Computed values

Within r²SCAN+U+rVV10, monoclinic MnV₂Br₆ (manganese vanadium bromide) (#12) is found to have a mh* (∥ b) of 3.2 m_e and a hole mass along the a-axis of 9.3 m_e.
Within r2SCAN meta-GGA, monoclinic CaAgScS₃ (calcium silver scandium sulfide) (#11) is found to have a mh* (∥ b) of 0.28 m_e, an effective hole mass along a direction 9° from the a axis of 1.2 m_e and a hole effective mass mh* at 9° from the (001) normal of 2.6 m_e.
monoclinic NiTeO₄ (#10) was studied in r²SCAN+U+rVV10, where its mh* (∥ b) equals 1.1 m_e.
Within r2SCAN meta-GGA, monoclinic RbTlAgF₃ (rubidium thallium silver fluoride) (#11) is found to have a mh* (∥ b) of 0.79 m_e, an effective mass of holes in the c direction of 1.5 m_e and a mh* (⊥ bc plane) of 47 m_e.
orthorhombic CsPu₃F₉ (cesium plutonium fluoride) (#38) was studied in r2SCAN meta-GGA, where its effective mass of holes in the c direction equals 2.1 m_e, its hole mass along the a-axis equals 3.5 m_e and its mh* (∥ b) equals 4.7 m_e.
Within r²SCAN+rVV10, triclinic C₈H₂₆Br₆O₄S₄Te (#2) is found to have a hole mass mh at 11 degrees from [11̄0] of 6.9 m_e, a hole effective mass mh* at 12° from the (001) normal of 12 m_e and a hole mass mh at 17 degrees from [110] of 34 m_e.
monoclinic Ag₂IF·H₂O (#4) was studied in r²SCAN+rVV10, where its mh* (∥ b) equals 0.37 m_e, its hole mass 4° off the bc-plane normal equals 2.4 m_e and its mh* (4° from c) equals 8.1 m_e.
monoclinic C₁₀H₇ClN₂O₂ (#4) was studied in r²SCAN+rVV10, where its mh* (∥ b) equals 3.0 m_e and its mh* (2° from c) equals 23 m_e.
Within r²SCAN+U, gillespite-type BaCrSi₄O₁₀ is found to have an effective mass of holes in the a–b plane of 34 m_e.
Within r²SCAN+rVV10, rhombohedral Sr₂SeS (#166) is found to have an effective mass of holes in the a–b plane of 0.82 m_e and an effective mass of holes in the c direction of 1.0 m_e.
triclinic AgC₂N₂H₄S (#2) was studied in r²SCAN+rVV10, where its hole mass 22° off the bc-plane normal equals 0.80 m_e, its hole effective mass mh* at 19° from [010] equals 1.4 m_e and its hole mass mh at 15 degrees from [11̄1] equals 6.2 m_e.
Within r²SCAN+rVV10, monoclinic Hf₃TeCl₇ (#8) is found to have a hole mass mh at 27 degrees from [101̄] of 6.5 m_e, a hole mass mh at 7 degrees from [101] of 7.4 m_e and a mh* (∥ b) of 15 m_e.